Simulation summary

When BaCdAsF in P4/nmm (+1.5% uniaxial strain along [001], other dimensions held) is calculated with DFT (PBEsol), the calculated lowest direct band-gap energy E_dir is 0.934 eV.

When ordered MgS0.5Se0.5 in I-42d, No. 122 is calculated with DD-r²SCANH, the calculated lowest direct band-gap energy E_dir is 4.879 eV.